Crystal & Space group & Theory & Formation energy [eV/atom] \\
\hline
Mo5 Ta3 & Im$\bar{3}$m & PET-OMat-S (machine-learned potential) & -0.15 \\
Al3 Hg2 Sc6 Zn1 & Cmmm & SOGGA & -0.47 \\